DFT results

Sc$_{4}$Ir$_{5}$In (No. 123) was studied in r2SCAN, where its rigidity modulus equals 81.7 GPa, its tensile modulus equals 214 GPa, its lateral contraction ratio ν equals 0.31, its ρ equals 12.6 g/cm^3, its bulk modulus under hydrostatic loading equals 185 GPa and its universal anisotropy index (5G_V/G$_{R}$ + K$_{V}$/K$_{R}$ − 6) equals 0.32.
Within r2SCAN, Ba$_{5}$Au$_{2}$Zn$_{5}$ (No. 12) is found to have a heat of formation of -0.35 eV atom⁻¹.
K6HgS4 (P63mc) was studied in r2SCAN+rVV10, where its energy above the ground-state hull equals 0.0 meV/atom, its cohesive energy equals 2.87 eV atom⁻¹, its ρ equals 2.87 g/cm^3 and its spin-orbit-corrected formation energy per atom equals -1.182 eV atom⁻¹.
Within r2SCAN+rVV10, C16H24B2P2 (P-1) is found to have a n(C 2p) per atom summed over filled states of 3.2, a centre of gravity of the occupied C 2p states with respect to the top of the valence band of -4.41 eV, a n(H 1s) per atom summed over filled states of 0.8, a centre of gravity of the occupied H 1s states with respect to the top of the valence band of -4.07 eV, a n(B 2p) per atom summed over filled states of 2.9 and a centre of gravity of the occupied B 2p states with respect to the top of the valence band of -1.19 eV.
La2NpS5 (Pnma) was studied in r2SCAN, where its theoretical band gap equals 1.08 eV.
Within r2SCAN, Na$_{2}$MgRh$_{2}$O$_{6}$ (No. 12) is found to have a heat of formation of -1.55 eV atom⁻¹.
Within r2SCAN, LiCaSi2 (Pnma) is found to have an ε$_{2}$^inter(0.5 eV) of 22, an ε$_{2}$^inter(0.75 eV) of 16, an ε$_{2}$^inter(1 eV) of 10, an ε$_{2}$^inter(1.25 eV) of 6.9, an ε$_{2}$^inter(1.5 eV) of 8.6 and an ε$_{2}$^inter(2 eV) of 7.2.
CdAsO$_{2}$F (No. 11) was studied in r2SCAN, where its EFG tensor eigenvalue V$_{zz}$ for F equals -4.13 ×10²¹ V/m² and its asymmetry parameter of the electric field gradient at F equals 0.68.
Within r2SCAN+rVV10, Sr$_{5}$Bi$_{2}$O$_{2}$ (No. 123) is found to have a ΔE(VB1–VB2) of 0.00 eV.
YSc2ZrS4 (P2/m) was studied in r2SCAN, where its L* value equals 89, its CIE a* equals -2, its b* coordinate in CIELAB colour space equals 23 and its chroma C* equals 23.
BaAl$_{2}$Te$_{4}$ (No. 97) was studied in r2SCAN+rVV10, where its compression modulus equals 27 GPa.
CsV$_{2}$P$_{5}$O$_{16}$ (No. 7) was studied in r2SCAN+U, where its electron effective mass equals 42.00 m_e.
Cu$_{4}$AgZn$_{2}$ (No. 71) was studied in r2SCAN, where its spectral width of the indefinite-permittivity range equals 0.00 eV and its ⟨ε$_{2}$^inter⟩ (800–2500 nm) equals 33.
C$_{16}$H$_{17}$ClO$_{4}$ (No. 2) was studied in r2SCAN+rVV10, where its m*$_{h}$ (14° off [01$\bar{1}$]) equals 9.8 m_e and its m*$_{h}$ (16° off [011]) equals 19 m_e.
Within r2SCAN+rVV10, C$_{2}$H$_{3}$KS$_{3}$ (No. 14) is found to have a m$_{e}$*[010] of 2.0 m_e, an electron effective mass m$_{e}$* along the c direction of 2.8 m_e and a conduction-band effective mass along the bc-plane normal of 40 m_e.
Within r2SCAN, BaAu2Sn2 (P4/nmm) is found to have a real dielectric function ε$_{1}$(633 nm) of -4.7 and an Im(ε) at 633 nm of 14.